First-principles data

Within r²SCAN+rVV10, the (10-10) surface plane of IrNi2Sb6 (space group P-31m) (11.5 Å slab) is found to have a density of states within about 0.2 eV of the Fermi level of 0.511 states/eV per atom. Within HSE, the (100) surface of PtNi6Zn2 (space group C2/m) (15.1 Å film) is found to have a density of states within about 0.2 eV of the Fermi level of 0.239 states/eV per atom, a spin polarisation near the Fermi level of -5.48 % and a largest spin moment on one atom of 1.000 μB. Ti4Nb3Pt2 (space group P-3m1) was studied in AM05, where its density of states within about 0.2 eV of the Fermi level equals 0.620 states/eV per atom. Within v2-sregTM, CaScZnGa (space group F-43m) is found to have a density of states within about 0.2 eV of the Fermi level of 0.506 states/eV per atom and a mean Fermi velocity of 4.428 10⁵ m/s. Within HSE, the (001) surface plane of Ti2TaW2Mo4 (space group C2/m) (6.7 Å slab) is found to have a density of states within about 0.2 eV of the Fermi level of 0.821 states/eV per atom. Within HISS, the (110) surface plane of Ti2MoFe (space group P4/mmm) (8.5 Å slab) is found to have a density of states within about 0.2 eV of the Fermi level of 0.692 states/eV per atom. The (110) surface plane of PuRu (space group Pm-3m) (11.7 Å slab) was studied in r²SCAN (remark: doubtful), where its density of states within about 0.2 eV of the Fermi level equals 1.510 states/eV per atom, its spin polarisation near the Fermi level equals 58.47 % and its largest spin moment on one atom equals 5.303 μB. Within HSE, AgAl6 (space group I4/mmm) is found to have a density of states within about 0.2 eV of the Fermi level of 0.292 states/eV per atom. Within GGA-PBEsol, a slab cut parallel to the (101) plane of Nb5Al3 (~11 Å thick, outermost Nb replaced by Hf) is found to have a density of states within about 0.2 eV of the Fermi level of 0.918 states/eV per atom. Within DFT-LDA, the (10-11) surface of Y2Hf2Ir3 (space group R-3m) (11.7 Å film) is found to have a density of states within about 0.2 eV of the Fermi level of 0.581 states/eV per atom. Within DFT-LDA, the (110) surface plane of Co4NiAl5 (space group P4/mmm) (6.0 Å slab) is found to have a density of states within about 0.2 eV of the Fermi level of 0.727 states/eV per atom. The (101) surface plane of Zr2Ta2Rh (space group I4/mmm) (6.5 Å slab) was studied in r²SCAN+D3(BJ), where its density of states within about 0.2 eV of the Fermi level equals 0.890 states/eV per atom. Within r²SCAN, the (110) surface plane of Mg4La2NiAu (space group Amm2) (9.7 Å slab) is found to have a density of states within about 0.2 eV of the Fermi level of 0.715 states/eV per atom. Within GGA-PBEsol, the (110) surface plane of Sn2MnTe4 (space group C2/m) (11.7 Å slab) is found to have a density of states within about 0.2 eV of the Fermi level of 0.433 states/eV per atom, a spin polarisation near the Fermi level of 14.20 % and a largest spin moment on one atom of 3.768 μB. Within r²SCAN+SOC, the (001) surface plane of BaY3Ru (space group Pmma) (19.9 Å slab) is found to have a density of states within about 0.2 eV of the Fermi level of 1.011 states/eV per atom. Within BLYP, Hf2Zn2Ga (space group P4/mbm) is found to have a density of states within about 0.2 eV of the Fermi level of 0.486 states/eV per atom. Within GGA-PBEsol, a slab cut parallel to the (110) plane of Sc3RuAg2 (thickness: approx. 9 Å, indexing: ordered cell, substitution: Cu for outermost Ag) is found to have a density of states within about 0.2 eV of the Fermi level of 0.856 states/eV per atom. Within GGA-PBEsol, the (10-10) surface plane of Nb2NiAl3 (space group P63/mmc) (4.4 Å slab) is found to have a density of states within about 0.2 eV of the Fermi level of 0.926 states/eV per atom. Within HSE, the (10-10) surface plane of Cu3Sn2Bi (space group P63/mmc) (10.9 Å slab) (remark: doubtful) is found to have a density of states within about 0.2 eV of the Fermi level of 0.303 states/eV per atom. The (100) surface plane of YCoGe2 (space group Cmcm) (8.2 Å slab) was studied in HSE, where its density of states within about 0.2 eV of the Fermi level equals 0.525 states/eV per atom. Within r²SCAN+SOC, the (001) surface plane of UWC2 (space group Pnma) (16.5 Å slab) is found to have a density of states within about 0.2 eV of the Fermi level of 1.076 states/eV per atom. The (11-20) surface plane of Ag3Cu (space group P-6m2) (8.4 Å slab) was studied in MS-B86bl, where its density of states within about 0.2 eV of the Fermi level equals 0.277 states/eV per atom. The (100) surface of Ni2CuIn (space group I-4m2) (7.5 Å film) was studied in r²SCAN (remark: doubtful), where its density of states within about 0.2 eV of the Fermi level equals 0.784 states/eV per atom. Within r²SCAN+SOC, the (001) surface plane of MgAgF4 (space group P21/c) (10.8 Å slab) is found to have a density of states within about 0.2 eV of the Fermi level of 0.663 states/eV per atom.